Simulation summary

At the HSE06 level, borcarite (Ca4Mg[B4O6(OH)6](CO3)2) shows a theoretical VBM–CBM gap of 6.74 eV.

At the HSE06 level, CaMg2SnCl8 (P2/m) shows a theoretical VBM–CBM gap of 4.33 eV.

According to HSE06, CsInMo2O8 (P-3m1) has a theoretical VBM–CBM gap of 5.75 eV.

At the r2SCAN level, La2Pd2In3 (C2/m) shows a theoretical VBM–CBM gap of 0.00 eV.

At the r²SCAN+rVV10 level, CrZrSe4 (P2/m) shows a theoretical VBM–CBM gap of 0.00 eV.

According to HSE06, Li2PbF6 (P-31m) has a theoretical VBM–CBM gap of 5.39 eV.

According to HSE06, Ba7Ta3O15 (P1) has a theoretical VBM–CBM gap of 2.07 eV.

At the r2SCAN level, ScMg2Rh (I4/mmm) shows a theoretical VBM–CBM gap of 0.00 eV.